[r2SCAN+rVV10] InF3(01-12), reaction In* + F* + iPrOH(g) → In(OiPr)* + HF(g) at a top In atom (originally bonded to 6 F), 1.17 nm² surface cell (remark: not checked against measurements): ligand uptake energy (negative = exothermic) = -0.08 eV
[rev-vdW-DF2//r2SCAN+rVV10] clean β-Ga2O3(010), reaction GaCl3(CH3CN)* + CH3CN(g) → GaCl3(CH3CN)2* at a top Ga atom (originally bonded to 3 O), 1.37 nm² surface cell (remark: not checked against measurements; a state may be metastable; the surface is metastable, as it has a lower form): ligand uptake energy (negative = exothermic) = -0.49 eV
[ωB97M-V//r2SCAN+rVV10] F-terminated m-HfO2(-111) (18.3 F nm⁻²), reaction HfH3* + F* + SiH4(g) → HfH4* + SiH3F(g) at a top Hf atom (originally bonded to 6 F; already out on the surface, 6.3 Å from its lattice site), restructured surface, 1.31 nm² supercell (remark: not checked against measurements; includes a rearrangement of the surface; the last uptake includes an O atom's return to its site; the surface has many rebuilt forms, and lower ones may exist; the surface is metastable, as it has a lower form): ligand uptake energy (negative = exothermic) = 0.86 eV
[RPBE//r2SCAN+rVV10] SnF4(001), reaction Sn(CF3COO)2* + F* + CF3COOH(g) → Sn(CF3COO)3* + HF(g) at a top Sn atom (originally bonded to 6 F), 1.65 nm² surface cell (remark: not checked against measurements; a state may be metastable): ligand uptake energy (negative = exothermic) = 0.85 eV
[r2SCAN+rVV10] bare anatase TiO2(101), reaction Ti(CF3COO)* + CF3COOH(g) → Ti(CF3COO)2* + H* (on O) at a top Ti atom (originally bonded to 5 O), 1.55 nm² cell (remark: not checked against measurements; a state may be metastable): ligand uptake energy (negative = exothermic) = -0.94 eV
[ωB97M-V//r2SCAN+rVV10] GaF3(01-12) with one added GaF3 unit, reaction Ga(C2H5)* + F* + Zn(C2H5)2(g) → Ga(C2H5)2* + ZnF(C2H5)(g) at the added Ga atom (originally bonded to 6 F), 2.01 nm² cell (remark: not checked against measurements): ligand uptake energy (negative = exothermic) = -0.05 eV
[ωB97M-V//r2SCAN+rVV10] MgF2(110), reaction Mg(THF)* + THF(g) → Mg(THF)2* at a top Mg atom (originally bonded to 5 F), 1.58 nm² surface cell (remark: not checked against measurements; a state may be metastable): ligand uptake energy (negative = exothermic) = 0.17 eV
[HSE06-D3(BJ)//r2SCAN+rVV10] CaF2(111), reaction Ca(NMe2)* + F* + Ga(NMe2)3(g) → Ca(NMe2)2* + GaF(NMe2)2(g) at a top Ca atom (originally bonded to 7 F), 1.52 nm² surface cell (remark: not checked against measurements; a state may be metastable): ligand uptake energy (negative = exothermic) = 1.38 eV
[rev-vdW-DF2//r2SCAN+rVV10] (01-12) surface of α-AlF3 at its hexacoordinate site, reaction Al(THF)* + THF(g) → Al(THF)2* at a top Al atom (originally bonded to 6 F), 1.92 nm² surface cell (remark: not checked against measurements; a state may be metastable): ligand uptake energy (negative = exothermic) = -0.24 eV
[rev-vdW-DF2//r2SCAN+rVV10] LaCl3(10-10), reaction LaI2* + Cl* + HI(g) → LaI3* + HCl(g) at a top La atom (originally bonded to 8 Cl), 1.96 nm² surface cell (remark: not checked against measurements; a state may be metastable): ligand uptake energy (negative = exothermic) = 0.18 eV
[rev-vdW-DF2//r2SCAN+rVV10] ScF3(100) surface at a six-coordinate site, reaction Sc* + F* + SiBr4(g) → ScBr* + SiFBr3(g) at a top Sc atom (originally bonded to 6 F), 1.62 nm² surface cell (remark: not checked against measurements): ligand uptake energy (negative = exothermic) = -0.40 eV
[rev-vdW-DF2//r2SCAN+rVV10] fivefold site on the (01-12) surface of CrF3, reaction Cr* + F* + SiCl4(g) → CrCl* + SiFCl3(g) at a top Cr atom (originally bonded to 5 F), 1.27 nm² surface cell (remark: not checked against measurements; a state may be metastable; its electronic state is in doubt): ligand uptake energy (negative = exothermic) = -0.65 eV
[RPBE//r2SCAN+rVV10] fluorinated wurtzite ZnO(10-10), with 11.9 F per nm², reaction Zn(acnac)* + F* + Hacnac(g) → Zn(acnac)2* + HF(g) (acnac = 4-iminopent-2-en-2-olate) at a top Zn atom (originally bonded to 4 F and 1 O), 1.34 nm² cell (remark: not checked against measurements; the surface is metastable, as it has a lower form): ligand uptake energy (negative = exothermic) = -0.14 eV
[HSE06-D3(BJ)//r2SCAN+rVV10] fivefold site on the (01-12) surface of FeF3, reaction FeCl2* + F* + HCl(g) → FeCl3* + HF(g) at a top Fe atom (originally bonded to 5 F), 1.33 nm² surface cell (remark: not checked against measurements; a state may be metastable): ligand uptake energy (negative = exothermic) = 0.70 eV
[HSE06-D3(BJ)//r2SCAN+rVV10] ZnF2(110) slab with one more ZnF2 unit, reaction Zn* + F* + SiBr4(g) → ZnBr* + SiFBr3(g) at the added Zn atom (originally bonded to 5 F), 1.65 nm² surface cell (remark: not checked against measurements): ligand uptake energy (negative = exothermic) = -1.13 eV
[r2SCAN+rVV10] F-terminated m-HfO2(-111) (18.3 F nm⁻²), reaction Hf* + en(g) → Hf(en)* (en = ethylenediamine) at a top Hf atom (originally bonded to 6 F; already out on the surface, 6.3 Å from its lattice site), restructured surface, 1.31 nm² supercell (remark: not checked against measurements; includes a rearrangement of the surface; the surface has many rebuilt forms, and lower ones may exist; the surface is metastable, as it has a lower form): ligand uptake energy (negative = exothermic) = -3.13 eV
[RPBE//r2SCAN+rVV10] GaN(0001) with Cl at three quarters of a monolayer relative to the top Ga layer, reaction Ga* + Cl* + CH3OH(g) → Ga(OCH3)* + HCl(g) at a top Ga atom (originally bonded to 3 N and 2 Cl), 1.05 nm² surface cell (remark: not checked against measurements; the polar slab has an unscreened field): ligand uptake energy (negative = exothermic) = 0.25 eV